Simulation summary

Calculations on the (110) surface of MgNi2H3 (space group Cmce) (6.0 Å film) with EV93 yield a density of states within about 0.2 eV of the Fermi level of 0.302 states/eV per atom.

Calculations on Al1 Ba1 Cu1 Si2 (space group I4̄m2) with r2SCAN+rVV10 yield a volume of 20 Å³ per atom.

With r2SCAN meta-GGA, we obtain for a neutral Mg-on-La antisite defect (Mg_La) in La1 Mg1 Pd1 (space group P6̄2m) (27-atom cell) a mean outward shift of the defect site's first shell of neighbours of -0.071 Å and a largest shift of a host atom of 0.204 Å.

Calculations on a neutral Mg-on-Ir antisite defect (Mg_Ir) (14-fold site) in As1 B2 Ir5 Mg2 (space group P4/mbm) (40-atom cell) with r2SCAN meta-GGA yield a largest shift of a host atom of 0.123 Å.

Calculations on a neutral Au vacancy defect (Vac_Au) in Au4 Pt5 (space group I4/mmm) (27-atom cell, Pt-rich) with MACE-MPA-0 (machine-learned potential) yield a formation energy of 1.0 eV.

Calculations on a (111) film of Cs2 I6 Th1 (about 14 Å thick (on the ordered crystal's own axes), with Cl for the outermost I) with GGA-PBEsol yield a mean distance to the nearest neighbour of 3.080 Å, a height between the outermost atoms of 9.828 Å and a distance from a replaced site to the nearest atom of the rest of the film of 2.634 Å.

Calculations on As1 Ga5 In1 N5 (space group Cm) with SG4 yield a density of states within about 0.4 eV of the Fermi level of 0.050 states/eV per atom.

With HSE06 hybrid DFT, we obtain for the (001) surface of WPd4 (space group I4/m) (9.6 Å film) a density of states within about 0.2 eV of the Fermi level of 0.556 states/eV per atom.

With rVV10, we obtain for Al-site Hg (Hg_Al) in Al1 In1 Te3 (space group R3m) (1 in 7) (remark: doubtful: the result may have an error that comes from the set-up or the analysis) a density of states within about 0.4 eV of the Fermi level of 0.366 states/eV per atom.

With PBEsol+D3, we obtain for a neutral Ba vacancy defect (Vac_Ba) (9-fold site) in Ba3 Cl1 In1 Se4 (space group I4/mcm) (36-atom cell) (remark: doubtful: the moment doesn't fit the electron count, so bands are partly filled on this k-mesh) a net spin moment of the cell of 0.824 μB and a largest spin moment on one atom of 0.087 μB.

With GGA-PBEsol, we obtain for As1 Bi1 La4 Sb1 Te1 (space group P1̄) a formation energy of -1.4 eV per atom.

Calculations on ordered MoSe₁.₅S₀.₅ (space group P1̄) with r2SCAN+D3(BJ) yield a volume of 21 Å³ per atom.